[HSE06 on r²SCAN geometries] amorphous 2:1:1 indium-gallium-zinc oxide, Ga atom (bonded to 4 O; 3.63 Å from the defect) at an O vacancy holding two H (charge 0; as two H on metals; the missing O was bonded to 3 In and 1 Zn; nearest metals In at 2.0 Å, In at 2.2 Å, In at 2.3 Å, Zn at 3.1 Å and Ga at 3.6 Å) (remark: such values missed their lab check; a learned potential made the glass): quadrupole coupling C_Q of ⁷¹Ga = 18.7 MHz
[HSE06-D3(BJ) on r²SCAN+rVV10 geometries] single-layer AlTe with a GaSe-type structure stacked on polar single-layer α-In2Se3, 1×1 on 1×1 cells, the polar layer strained to fit, the polar layer's dipole away from GaSe-type AlTe, which lies on its sixfold side (remark: not checked against measurements): electrostatic potential step (vacuum above minus below) = -1.131 V
[r²SCAN with HSE06 band edges + a polaron self-interaction correction] zircon-type ZrSiO4, Mg_Zr center (remark: a charge may not be stable; the host's gap may be too narrow; the carriers probably lie mostly on the host's atoms): transition level above valence band (-1/-2) = 1.47 eV, transition level below conduction band (-1/-2) = 4.98 eV
[RPBE] phosphorus at the Σ5 (001) twist grain boundary in face-centered cubic iridium, Γ = 1/0.74 atoms/nm² (remark: only its sign in r2SCAN was checked against measurements): Rice-Wang change in the work of separation per solute atom (negative if embrittling) (solute at its most stable site on either fracture surface) = -2.58 eV